| Formula | Symmetry | Case | Method | Result |
|---|---|---|---|---|
| barium metasilicate | P2_12_12_1 | at a pressure of 1.5 GPa | r²SCAN | longest Ba–X distance (X = first-shell neighbor) 3.039 Å; volumetric change -2.383 % |
| Ba2CuAg3O4 | C2/m | under biaxial strain of -1.2% in the (001) plane | r²SCAN | longest Ba–X distance (X = first-shell neighbor) 2.930 Å; ε_⊥ (normal to the (001) plane) 1.345 % |